Computed values

Calculations on Ni₂Co₂SiGe in Pm (under uniaxial strain of -0.75% in the [001] direction) with revPBE yield an average DOS within approximately ±0.4 eV of the Fermi level of 0.744 states/eV per atom.

Calculations on Ta₄CN in P3̄ with GGA-PBEsol yield an average DOS within approximately ±0.4 eV of the Fermi level of 0.328 states/eV per atom and an energy relative to the P312 ordering of -7.946 meV/atom.

Calculations on SbB5N6 in R32 with PBE+D3 (remark: doubtful) yield an average DOS within approximately ±0.4 eV of the Fermi level of 0.358 states/eV per atom.

Calculations on Nb7CrN8 in P-3m1 with GGA-PBEsol yield an average DOS within approximately ±0.4 eV of the Fermi level of 0.389 states/eV per atom.